formula & symmetry & system & theory & remark & result \\
\hline
orthorhombic Fe3Co2Ni & #65 & +3% biaxial strain in the (001) plane, other dimensions held & DFT (PBE) & - & DOS within ~0.2 eV of EF 1.087 states/eV per atom; spin polarization near the Fermi level -72.19 %; largest local magnetic moment (spin contribution) 2.833 Bohr magnetons; direction-averaged in-plane stress σip (positive for tension) 9.387 GPa \\
NbPbPCl & - & nanosheet & RPBE & doubtful & DOS within ~0.2 eV of EF 0.321 states/eV per atom \\
MgAu6Zn & P4/mmm & - & r2SCAN meta-GGA & - & DOS within ~0.2 eV of EF 0.299 states/eV per atom \\
L12 Pt3In & #221 & - & revPBE & - & DOS within ~0.2 eV of EF 0.782 states/eV per atom; average band velocity magnitude at EF 3.794 10⁵ m/s \\
monoclinic TiWGa6 & #12 & - & DFT (PBE) & - & DOS within ~0.2 eV of EF 0.280 states/eV per atom \\
GeSc2Se2Te2 & - & nanosheet, -1% biaxial strain in its plane & rev-vdW-DF2 & - & DOS within ~0.2 eV of EF 0.287 states/eV per atom; elastic strain energy 1.445 meV/atom; average in-plane stress (tensile positive) -1.244 N/m \\
monoclinic Mn3Ni3Sn2 & #6 & -2.4% uniaxial strain along [100] & DFT (PBE) & - & DOS within ~0.2 eV of EF 0.748 states/eV per atom; spin polarization near the Fermi level -3.58 %; largest local magnetic moment (spin contribution) 3.276 Bohr magnetons; elastic strain energy 3.870 meV/atom; σ (uniaxial, tension positive) -3.713 GPa \\
orthorhombic FeNiB2 & #26 & - & DFT (PBEsol) & doubtful & DOS within ~0.2 eV of EF 0.228 states/eV per atom \\
FeSe & P63mc & - & DFT (PBE) & not the ground state & DOS within ~0.2 eV of EF 1.910 states/eV per atom; spin polarization near the Fermi level -71.83 %; GH 10.74 GPa; Young's modulus E in the Hill approximation 29.59 GPa; largest local magnetic moment (spin contribution) 3.174 Bohr magnetons; total energy with respect to the P63/mmc structure 145.9 meV/atom \\
tetragonal Ni2GeSi2 & #139 & - & DFT (PBEsol) & - & DOS within ~0.2 eV of EF 0.468 states/eV per atom \\
monoclinic CoPdGeSi & #6 & - & DFT (PBE) & - & DOS within ~0.2 eV of EF 0.367 states/eV per atom \\
orthorhombic YVCoCu & #38 & on the lattice of YVCoAu & DFT (PBE) & doubtful & DOS within ~0.2 eV of EF 0.662 states/eV per atom \\
B27 titanium monosilicide & - & +1% uniaxial strain along [010] & WC & - & DOS within ~0.2 eV of EF 0.291 states/eV per atom \\
hexagonal ScV3As5 & #189 & at 6 GPa & DFT (PBE) & - & DOS within ~0.2 eV of EF 0.715 states/eV per atom; spin polarization near the Fermi level 26.45 %; largest local magnetic moment (spin contribution) 0.756 Bohr magnetons \\
rhombohedral TiBiFe2O6 & #146 & +2.4% uniaxial strain along [1-100] & DFT (PBEsol) & not the ground state & DOS within ~0.2 eV of EF 0.573 states/eV per atom; spin polarization near the Fermi level -99.31 %; largest local magnetic moment (spin contribution) 3.484 Bohr magnetons; elastic strain energy 2.940 meV/atom; σ (uniaxial, tension positive) 3.454 GPa \\
rhombohedral CdSnS3 & #155 & +3% shear strain between [0001] and [11-20] & DFT (PBEsol) & doubtful: the k-mesh, or the interpolation on it, may be too coarse & DOS within ~0.2 eV of EF 0.016 states/eV per atom \\